DFT results

According to PBEsol, trigonal NbSiC₂ (P3m1) (+1.2% axial strain in the [0001] direction) has a calculated band gap Eg of 0.00 eV.